Computed values

With PBEsol, we obtain for SrAlSi3 (I4mm) (wavelength: 300, thickness: 10) a smallest principal value of ħω_p of 1.75 eV, a second-highest principal plasma energy divided by the highest of 1, a reflectance (300 nm) of 72 %, a localised surface plasmon Q factor (−ε<sub>1</sub>/ε<sub>2</sub>) for 300 nm light of 1.18, a L* value of 81 and a CIELAB a* of -1.
With PBEsol, we obtain for actinium niobium oxide (AcNbO<sub>3</sub>) (Imma) (wavelength: 633, thickness: 200) a smallest principal value of ħω_p of 3.82 eV, a second-highest principal plasma energy divided by the highest of 0.98, an optical transmission window width above the lowest-energy plasmon of 0.00 eV, a reflectance (633 nm) of 56 %, a localised surface plasmon Q factor (−ε<sub>1</sub>/ε<sub>2</sub>) for 633 nm light of 1.06 and a L* value of 66.
Calculations on indium thorium selenide (InThSe) (P4/nmm) (wavelength: 633, thickness: 10) with r2SCAN yield a smallest principal value of ħω_p of 1.52 eV, a reflectance (633 nm) of 47 %, a localised surface plasmon Q factor (−ε<sub>1</sub>/ε<sub>2</sub>) for 633 nm light of 0.12, a L* value of 72, a CIELAB a* of -3 and a b* value of 11.
Calculations on Ca3MgCd4Zn2 (P4/mbm) (wavelength: 633, thickness: 10) with PBEsol yield a smallest principal value of ħω_p of 3.49 eV, a second-highest principal plasma energy divided by the highest of 0.68, a reflectance (633 nm) of 69 %, a localised surface plasmon Q factor (−ε<sub>1</sub>/ε<sub>2</sub>) for 633 nm light of 0.71, a L* value of 87 and a CIELAB a* of -2.
With r2SCAN, we obtain for cubic NaWO<sub>3</sub> a smallest principal value of ħω_p of 5.40 eV, a flat-surface absorptance averaged over the solar spectrum of 22 %, a localised surface plasmon Q factor (−ε<sub>1</sub>/ε<sub>2</sub>) for 633 nm light of 8.74, a reflectance (633 nm) of 91 %, a visible light transmittance of a film 10 nm thick of 94 % and a polarization-dependent reflectance difference (633 nm) of 0 points.
Calculations on LiPd<sub>2</sub>Al<sub>4</sub> intermetallic (R-3m) with r2SCAN yield a smallest principal value of ħω_p of 7.47 eV, a flat-surface absorptance averaged over the solar spectrum of 25 %, a localised surface plasmon Q factor (−ε<sub>1</sub>/ε<sub>2</sub>) for 633 nm light of 3.33, a reflectance (633 nm) of 84 % and a visible light transmittance of a film 10 nm thick of 69 %.
With PBEsol, we obtain for lithium niobium ruthenium telluride (Li<sub>19</sub>Nb<sub>3</sub>Ru<sub>2</sub>Te<sub>6</sub>) (P4mm) (wavelength: 633, thickness: 10) a smallest principal value of ħω_p of 0.00 eV, a second-highest principal plasma energy divided by the highest of 1, a reflectance (633 nm) of 28 %, a localised surface plasmon Q factor (−ε<sub>1</sub>/ε<sub>2</sub>) for 633 nm light of 0.00, a L* value of 57 and a CIELAB a* of 2.
With r2SCAN+rVV10, we obtain for YTeSe (Immm) a smallest principal value of ħω_p of 0.34 eV, a flat-surface absorptance averaged over the solar spectrum of 60 %, a localised surface plasmon Q factor (−ε<sub>1</sub>/ε<sub>2</sub>) for 633 nm light of 0.00, a reflectance (633 nm) of 42 %, a visible light transmittance of a film 10 nm thick of 74 % and a polarization-dependent reflectance difference (633 nm) of 48 points.
With r2SCAN, we obtain for tantalum tungsten telluride (TaW<sub>2</sub>Te<sub>6</sub>) (Cm) (wavelength: 633, thickness: 10) a smallest principal value of ħω_p of 0.42 eV, an optical transmission window width above the lowest-energy plasmon of 0.33 eV, a reflectance (633 nm) of 41 %, a localised surface plasmon Q factor (−ε<sub>1</sub>/ε<sub>2</sub>) for 633 nm light of 0.00, a L* value of 72 and a CIELAB a* of -4.
Calculations on lithium zirconium sulfide (LiZrS<sub>2</sub>) (R-3m) with r2SCAN+rVV10 yield a smallest principal value of ħω_p of 1.78 eV, a flat-surface absorptance averaged over the solar spectrum of 57 %, a localised surface plasmon Q factor (−ε<sub>1</sub>/ε<sub>2</sub>) for 633 nm light of 0.00 and a reflectance (633 nm) of 8 %.
With PBE, we obtain for PtZnGa intermetallic (F-43m) (wavelength: 532, thickness: 10) a smallest principal value of ħω_p of 7.84 eV, a reflectance (532 nm) of 72 %, a localised surface plasmon Q factor (−ε<sub>1</sub>/ε<sub>2</sub>) for 532 nm light of 1.46, a L* value of 89, a CIELAB a* of -2 and a b* value of 22.
With PBEsol, we obtain for TiNbMo<sub>4</sub> intermetallic (P4/mmm) (wavelength: 633, thickness: 10) a smallest principal value of ħω_p of 5.41 eV, a second-highest principal plasma energy divided by the highest of 1, a reflectance (633 nm) of 61 %, a localised surface plasmon Q factor (−ε<sub>1</sub>/ε<sub>2</sub>) for 633 nm light of 0.03, a L* value of 83 and a CIELAB a* of -2.
Calculations on Heusler DyInPd2 (wavelength: 633, thickness: 10) with PBEsol yield a smallest principal value of ħω_p of 5.79 eV, a second-highest principal plasma energy divided by the highest of 1, a reflectance (633 nm) of 59 %, a localised surface plasmon Q factor (−ε<sub>1</sub>/ε<sub>2</sub>) for 633 nm light of 0.96, a L* value of 69 and a CIELAB a* of 18.
Calculations on platinum gallium aluminum silicide (Pt<sub>3</sub>Ga<sub>2</sub>Al<sub>3</sub>Si) (Imm2) with r2SCAN yield a smallest principal value of ħω_p of 6.47 eV, a flat-surface absorptance averaged over the solar spectrum of 21 %, a localised surface plasmon Q factor (−ε<sub>1</sub>/ε<sub>2</sub>) for 532 nm light of 2.44, a reflectance (532 nm) of 78 %, a visible light transmittance of a film 10 nm thick of 60 % and a polarization-dependent reflectance difference (532 nm) of 3 points.
With r2SCAN, we obtain for CsCl-type LiTl (wavelength: 532, thickness: 10) a smallest principal value of ħω_p of 8.92 eV, a second-highest principal plasma energy divided by the highest of 1, a reflectance (532 nm) of 94 %, a localised surface plasmon Q factor (−ε<sub>1</sub>/ε<sub>2</sub>) for 532 nm light of 6.86, a L* value of 97 and a CIELAB a* of 0.00.
Calculations on KNb2O5 (I-4m2) (wavelength: 633, thickness: 10) with PBEsol yield a smallest principal value of ħω_p of 0.18 eV, a second-highest principal plasma energy divided by the highest of 1, an optical transmission window width above the lowest-energy plasmon of 1.18 eV, a reflectance (633 nm) of 11 %, a localised surface plasmon Q factor (−ε<sub>1</sub>/ε<sub>2</sub>) for 633 nm light of 0.00 and a L* value of 43.
With PBEsol, we obtain for YCu intermetallic (Pm-3m) (wavelength: 555, thickness: 10) a smallest principal value of ħω_p of 5.23 eV, a second-highest principal plasma energy divided by the highest of 1, a reflectance (555 nm) of 43 %, a localised surface plasmon Q factor (−ε<sub>1</sub>/ε<sub>2</sub>) for 555 nm light of 0.08, a L* value of 71 and a CIELAB a* of -1.
Calculations on Zr2HIBr5 (Amm2) (wavelength: 633, thickness: 10) with r2SCAN yield a smallest principal value of ħω_p of 0.08 eV, an optical transmission window width above the lowest-energy plasmon of 2.00 eV, a reflectance (633 nm) of 13 %, a localised surface plasmon Q factor (−ε<sub>1</sub>/ε<sub>2</sub>) for 633 nm light of 0.00, a L* value of 44 and a CIELAB a* of 0.00.
With PBEsol, we obtain for Li<sub>2</sub>Cd<sub>2</sub>Sn intermetallic (P4/mbm) (wavelength: 300, thickness: 10) a smallest principal value of ħω_p of 6.00 eV, a second-highest principal plasma energy divided by the highest of 0.87, a reflectance (300 nm) of 71 %, a localised surface plasmon Q factor (−ε<sub>1</sub>/ε<sub>2</sub>) for 300 nm light of 1.80, a L* value of 91 and a CIELAB a* of -1.
Calculations on rock-salt ScO with r2SCAN yield a smallest principal value of ħω_p of 7.74 eV, a flat-surface absorptance averaged over the solar spectrum of 9 % and a visible light transmittance of a film 200 nm thick of 0.0 %.
With r2SCAN, we obtain for pyrite-type SiP<sub>2</sub> (Pa-3) a smallest principal value of ħω_p of 2.80 eV, a flat-surface absorptance averaged over the solar spectrum of 56 %, a localised surface plasmon Q factor (−ε<sub>1</sub>/ε<sub>2</sub>) for 532 nm light of 0.00, a reflectance (532 nm) of 49 %, a visible light transmittance of a film 10 nm thick of 21 % and a polarization-dependent reflectance difference (532 nm) of 0 points.
With r2SCAN+rVV10, we obtain for thorium beryllium germanide (ThBeGe) (P6<sub>3</sub>/mmc) (wavelength: 633, thickness: 10) a smallest principal value of ħω_p of 2.97 eV, a reflectance (633 nm) of 54 %, a localised surface plasmon Q factor (−ε<sub>1</sub>/ε<sub>2</sub>) for 633 nm light of 0.00, a L* value of 77, a CIELAB a* of -1 and a b* value of 6.
With PBEsol, we obtain for Y2GeSbS2 (P-4m2) (wavelength: 633, thickness: 10) a smallest principal value of ħω_p of 1.84 eV, a reflectance (633 nm) of 51 %, a localised surface plasmon Q factor (−ε<sub>1</sub>/ε<sub>2</sub>) for 633 nm light of 0.00, a L* value of 73, a CIELAB a* of 0.00 and a b* value of 8.
With r2SCAN, we obtain for MgPdSb (P63mc) a smallest principal value of ħω_p of 4.48 eV, a flat-surface absorptance averaged over the solar spectrum of 43 %, a localised surface plasmon Q factor (−ε<sub>1</sub>/ε<sub>2</sub>) for 633 nm light of 0.38, a reflectance (633 nm) of 36 %, a visible light transmittance of a film 10 nm thick of 66 % and a polarization-dependent reflectance difference (633 nm) of 25 points.